compound & system & method & remark & result \\
\hline
Ga$_2$O$_3$ (amorphous) & O atom (bonded to 3 Ga; 3.08 Å from the defect) at an O vacancy holding one H (charge -1; as H on metal; the missing O was bonded to 3 Ga; nearest metals Ga at 1.6 Å, Ga at 1.6 Å, Ga at 2.1 Å, Ga at 3.3 Å and Ga at 3.4 Å) & LAK on r²SCAN geometries & such values missed their lab check; a learned potential made the glass; metals trap two of the electrons, and in HSE06 such forms are almost never as stable as charge +1; the sign means little, as η is near 1 & quadrupole coupling C_Q of ¹⁷O -3.22 MHz \\
a-In-Zn-O (cation ratio In:Zn = 1:5) & O atom (bonded to 4 Zn at 1.95 to 2.10 Å), sample 2, generated by quenching, no defect introduced & r²SCAN with semicore states & such values missed their lab check; a learned potential made the glass & quadrupole coupling C_Q of ¹⁷O -1.66 MHz \\
InGaZnO$_4$ (amorphous, low density, 4.75 g/cm³) & O atom (bonded to 1 In, 1 Ga and 1 Zn at 1.80 to 2.10 Å), sample 6, generated by quenching, no defect introduced & DFT (r2SCAN) & such values missed their lab check; a learned potential made the glass & quadrupole coupling C_Q of ¹⁷O -4.30 MHz; field-gradient asymmetry η 0.71 \\
amorphous indium gallium zinc oxide with an atomic ratio of In:Ga:Zn = 1:1:4 & O atom (bonded to 1 In and 3 Zn at 1.91 to 2.15 Å), sample 1, generated by quenching, no defect introduced & LAK on r²SCAN geometries & such values missed their lab check; a learned potential made the glass & quadrupole coupling C_Q of ¹⁷O 2.64 MHz \\